First-principles data

| formula | system | functional | remark | result |
|---|---|---|---|---|
| formation of the Cl⁺ fragment ion from gaseous CClBrI⁺ by neutral loss of CBrI | - | ωB97M-V//ωB97X-D3(BJ) | not checked against measurements | E_diss at 0 K 8.34 eV |
| (0001)-oriented β-Si₃N₄ with surface concentrations of 6.0 × 10¹⁴ NH₂/cm² and 6.0 × 10¹⁴ NH/cm² | C atom (in C4H12NSi; bonded to 3 H and C; one of 3 alike) of the adsorbed product of the step N-H* + SiH2(NHtBu)2 → N-SiH2(NHtBu)* + tBuNH2, coverage 0.67 per nm² | HSE06 ΔSCF on r2SCAN+rVV10 geometries | not checked against measurements; the product may have lower forms | core-level C 1s binding-energy shift (relative to C bonded to 3 H and C in gaseous SiH2(NHtBu)2) -0.86 eV |